Q: What does DFT (r2SCAN) give for PtCo6Ge4 (No. 156) (-3% biaxial strain parallel to (0001))?
A: The theoretical bandgap energy is 0.00 eV.

Q: What does PBEsol+DMFT give for TiNb2Pt4Al (R-3m) (on the lattice of TiNb2Ru4Al)?
A: The theoretical bandgap energy is 0.00 eV.

Q: What does DFT (PBEsol) give for CaCu2Sn2 (I4/mmm)?
A: The theoretical bandgap energy is 0.00 eV.

Task: estimate the hybrid DFT (HSE06) result for Cr2VTiN4 (No. 47) (4 GPa) (remark: doubtful).
Answer: theoretical bandgap energy 0.00 eV

Task: estimate the hybrid DFT (HSE06) result for Ga5In3Sb5As3 (No. 25) (+1% biaxial strain parallel to (100)).
Answer: theoretical bandgap energy 0.15 eV

Task: estimate the DFT (r2SCAN) result for GaIn2AlP3Sb (No. 6) (+0.8% biaxial strain parallel to (001)).
Answer: theoretical bandgap energy 0.80 eV

Q: What does hybrid DFT (HSE06) give for Au3V (No. 139) (remark: not the ground state)?
A: The theoretical bandgap energy is 0.00 eV.

Task: estimate the mBEEF result for Nb2MnTe4 (C2/m) (spins up-up-down).
Answer: theoretical bandgap energy 0.00 eV

Task: estimate the mTASK result for HfCu2CaS4 (No. 23) (3 GPa).
Answer: theoretical bandgap energy 0.67 eV

Task: estimate the HSE03 result for Fe2YLaCSi2 (No. 8) (uniaxially strained by +1.2% along [010]).
Answer: theoretical bandgap energy 0.00 eV

Task: estimate the hybrid DFT (HSE06) result for In2YKCl6 (No. 146) (+1.5% shear, axes [1-100] and [0001]).
Answer: theoretical bandgap energy 4.69 eV

Task: estimate the TASK result for Ga4Se3S (P63mc) (at 4.5 GPa).
Answer: theoretical bandgap energy 1.79 eV